Simulation summary

With r2SCAN+rVV10 shifted to the HSE06 gap, we obtain for Ge(BF4)2 (C2) a refractive index along the b axis at 589 nm of 1.49, a refractive index at 589 nm at 55° to the c axis of 1.51 and a real part of the refractive index at 589 nm with the electric field 32° off the a axis of 1.53.
Calculations on BiC₂CsO₆ (C2/c) with r2SCAN shifted to the HSE06 gap yield a direct absorption onset at α = 1 μm⁻¹ of 5.86 eV, a calculated onset energy in excess of the band gap Eg of 0.10 eV, a direct absorption onset at α = 10 μm⁻¹ of 6.17 eV, a direct-transition absorption coefficient α(589 nm) of 0.00 per μm and an ideal solar cell efficiency for a 0.5 μm thick absorber with direct absorption only of 0.0 %.
With r2SCAN+rVV10, we obtain for C₅H₈LiNO₄ (P1) a hull distance of 85 meV/atom, a cohesive energy (E_coh) of 4.69 eV atom⁻¹ and a mass density of 1.66 g/cm³.
Calculations on C₁₇H₁₅NO₄ (P1̄) with r2SCAN+rVV10 yield a formation energy from the elements of -0.24 eV atom⁻¹.